1. tetragonal La2Ni3IrP4 in P-4m2, no. 115: r²SCAN size of the Ir NMR quadrupolar coupling CQ 258 MHz, highest-frequency Ir NQR line 129 MHz
2. tetragonal CoNiSb in P4/nmm, no. 129: r²SCAN (remark: With all its spins parallel, the crystal lies 22 meV per spin above this order in r2SCAN, which is far less than in the model. So its spins don't follow the model, and none of these values can be relied on) asymptotic Curie temperature -183 K
3. cubic GaMo4Te4Se4 in F-43m, no. 216: r²SCAN calculated energy gap 0.42 eV
4. Sr2ScTiO6 in C2/m: r²SCAN Dsw 660 meV Å², Aex 2.1 pJ/m
5. hexagonal V4AuGeC2 in P-6m2, no. 187: r²SCAN Vzz(Au) -21.5 ×10²¹ V/m², Au-site field-gradient asymmetry parameter 0.00, size of the Au NMR quadrupolar coupling CQ 285 MHz, highest-frequency Au NQR line 142 MHz
6. orthorhombic Mg5Ir2Cu in Pbam, no. 55, Ir-193 Mossbauer data: r²SCAN Mössbauer quadrupole splitting of iridium -0.23 mm/s, Vzz(Ir) -1.35 ×10²¹ V/m², Ir-site field-gradient asymmetry parameter 0.80
7. monoclinic MgBe2Te3 in Cc, no. 9: r2SCAN+rVV10 and r2SCAN hole polaron effective mass 0.60 m_e
8. cubic zinc aluminate (111) with an orthorhombic Ge2ON2(110) overlayer: r2SCAN+rVV10 ideal work of separation 2.05 J/m², interface dipole potential -0.23 eV
9. tetragonal MnPd14Cu in P4/mmm, no. 123: r2SCAN + SOC m_orb(Mn) for M ∥ c 0.014 μB, Mn orbital moment for magnetization along the a axis 0.016 μB
10. tetragonal NaSr2AmTi4O12 in P-42m, no. 111: r²SCAN Bader volume averaged over Na sites 8.3 Å^3, Bader volume averaged over Sr sites 15.2 Å^3, Bader volume averaged over Am sites 16.9 Å^3, Bader volume averaged over Ti sites 6.7 Å^3, Bader volume averaged over O sites 12.5 Å^3
11. Mn2Ni2IrPtAl2 in P-4m2: r2SCAN + SOC m_orb(Mn) for M ∥ c 0.030 μB, m_orb(Ir) for M ∥ c 0.033 μB, m_orb(Pt) for M ∥ c 0.043 μB, m_orb(Al) for M ∥ c -0.005 μB, Mn orbital moment for magnetization along the a axis 0.028 μB, Ir orbital moment for magnetization along the a axis 0.040 μB
12. sillenite-type Bi12GeO20(100) with a rhombohedral magnesium cyanamide (01-12) overlayer: r2SCAN+rVV10 ideal work of separation 0.54 J/m², interface dipole potential 1.20 eV
13. monoclinic VRh2Pt6 in C2/m, no. 12: r²SCAN mean spins by Hirshfeld partitioning (V) 0.84 μB
14. CrRh2Ir in P4/mmm: r²SCAN Vzz(Ir) -5.35 ×10²¹ V/m², Ir-site field-gradient asymmetry parameter 0.00, size of the Ir NMR quadrupolar coupling CQ 106 MHz, highest-frequency Ir NQR line 52.8 MHz
15. monoclinic LuBiO3 in C2/c, no. 15, tin substituting for bismuth: r2SCAN with HSE06 band edges trap level Et − Ev (+/-) 2.38 eV
16. monoclinic BiP4O12 in C2/c, no. 15: r²SCAN density-of-states mass of conduction electrons 8.5 m_e, effective density of states in the conduction band at 300 K 6.2e+20 cm^-3, gap to the next-higher conduction band in the same spin channel 0.00 eV, effective mass (holes) 13 m_e, m*_DOS,h 6.2 m_e, NV (300 K) 3.9e+20 cm^-3
17. tetragonal BaRh2P2 in I4/mmm, no. 139: r²SCAN combined compliance S11 + S12 (0 K) 5.21 1/TPa, elastic compliance S13 at 0 K -2.36 1/TPa
18. tetragonal CsBa2Ta3O10 in P4/mmm, no. 123, lanthanum substituting for barium, optimal growth conditions for forming the defect: r2SCAN with HSE06 band edges (remark: further charges may be stable; Its formation energy is below zero at every Fermi level, so either the crystal takes up this defect in bulk, or a competing phase that would limit it isn't listed) defect formation energy at mid-gap -2.12 eV
19. tetragonal Y5Cu2Bi in I4/mcm, no. 140: r²SCAN number of interstitial electrons per formula unit 0.23
20. stannite Cu2CdSnS4 in I-42m, no. 121, copper antisite on the tin site: HSE (remark: further charges may be stable) zero-phonon line for hole capture in charge state -2 0.71 eV, structural relaxation energy after a defect of charge -2 captures a hole 0.09 eV, peak emission energy Eem for hole capture at charge -2 (if radiative) 0.63 eV, PL band width W(300 K) for hole capture by the -2 state 0.16 eV
21. tetragonal NbNiPt5 in P4/mmm, no. 123: r2SCAN + SOC m_orb(Ni) for M ∥ c 0.006 μB, orbital magnetic moment of nickel with spins along [110] 0.030 μB
22. tetragonal Fe5Ni2Ir in I4/mmm, no. 139: r2SCAN + SOC magnetic anisotropy constant K 3.56 MJ/m³, magnetocrystalline anisotropy energy 0.31 meV per magnetic atom, μ₀H_K 4.3 T, magnetic hardness parameter κ 1.03, theoretical maximum energy product 844 kJ/m³
23. tetragonal krypton difluoride (101) with a full-Heusler Co2MnAl(100) overlayer: r2SCAN+rVV10 (remark: this method failed a lab check: work of separation) ideal work of separation 4.61 J/m²
24. monoclinic Ba2TiO4 in P21/c, no. 14, aluminum substituting for titanium, optimal growth conditions for forming the defect: r2SCAN with HSE06 band edges (remark: further charges may be stable) defect formation energy at mid-gap -0.51 eV
25. HfIrPtCu in Pmmm, 193Ir Mössbauer spectrum: r²SCAN Mössbauer quadrupole splitting of iridium 3.15 mm/s, Vzz(Ir) 18.9 ×10²¹ V/m², Ir-site field-gradient asymmetry parameter 0.71
26. Hf3Zr3MnSn2 in P-62m: r²SCAN AU 0.85
27. triclinic Al17O21N3 in P1, no. 1, carbon substituting for oxygen, Wyckoff site 1a, x = 0.15, y = 0.9, z = 0.17: r2SCAN with HSE06 band edges (remark: further charges may be stable) trap level Et − Ev (2+/+) 0.98 eV, trap depth Ec − Et (2+/+) 4.89 eV, trap level Et − Ev (+/0) 1.91 eV, trap depth Ec − Et (+/0) 3.96 eV, trap level Et − Ev (0/-) 2.05 eV, trap depth Ec − Et (0/-) 3.82 eV
28. orthorhombic Ti6CrGa5 in Immm, no. 71: r2SCAN + SOC magnetic anisotropy constant K 0.015 MJ/m³, magnetocrystalline anisotropy energy 0.018 meV per magnetic atom
29. trigonal germanium dioxide (10-10) with a rhombohedral CaPdF6(01-12) overlayer: r2SCAN+rVV10 ideal work of separation 0.30 J/m², minimum interfacial distance 1.88 Å, interface dipole potential 0.08 eV
30. CoRh5S8 in F-43m: r²SCAN Curie temperature TC 373 K, magnetic transition temperature from mean-field theory (MFT) 465 K, asymptotic Curie temperature -306 K, energy width of the spin-wave spectrum 132 meV
31. monoclinic La3BiO3 in C2/m, no. 12, electrons in the conduction band: r2SCAN + SOC (remark: The undoped crystal's own electrons and holes change the coefficient by 10 μV/K or more up to 10¹⁸ per cm³ at 600 K and up to 10²⁰ at 900 K, and the second set's often at heavier doping and lower temperature too. Those values, of which some even have their sign reversed, hang on the gap, and on giving electrons and holes the same relaxation time. r2SCAN usually makes a gap too narrow) S (900 K, doping 1e+19 cm⁻³) 86 μV/K
32. hexagonal Y8PdS3 in P63mc, no. 186: r2SCAN+rVV10 number of interstitial electrons per formula unit 0.17